Computed values

Compound & System & Method & Remark & Charge state stable throughout the band gap of Al0.25Ga0.75N [e] \\
\hline
Al2O3/Al0.25Ga0.75N(0001) with Ga_Al near the interface & a-Al2O3/Al0.25Ga0.75N(000-1) N-face, interface 2, 0.9 Å into the a-Al2O3, site bonded to 1 N and 3 O & DFT (r2SCAN) & one site in one model; shallow levels aren't counted & 0.00 \\